- reactant complex (RC) of the protolysis PtH$_2$F$_4$(g) + H$_2$(g) → PtH$_3$F$_3$(g) + HF(g), singlet spin state: ωB97X-D3(BJ) d(Pt–F) for the bond broken by the reaction 2.09 Å, MBO of the Pt–F bond that breaks in the reaction 0.39, scissile H–H bond distance 0.76 Å, Mayer bond index of the scissile H–H bond 0.98, Pt-H bond distance (bond that forms during the reaction) 3.42 Å, Mayer bond order of the new Pt–H bond made by the reaction 0.00